First-principles data

With r²SCAN+rVV10, we obtain for the reaction SiH2(g) + H* → SiH3* (insertion in a surface bond) at a surface Ge atom on hydrogen-terminated Ge(001)-2×1 surface (2.56 nm² surface cell) a r(Si-Ge), bond formed, in the product geometry of 2.37 Å and a r(Si-H), bond formed, in the product geometry of 1.48 Å.